First-principles data

We ran r2SCAN+rVV10 on polar orthorhombic (Pca21) ZrO2 ((011) film at +3% biaxial strain) and found that its effective coordination number of Zr is 6.4, its mean bond length of Zr is 2.154 Å, its effective coordination number of O is 3.3 and its mean bond length of O is 2.154 Å.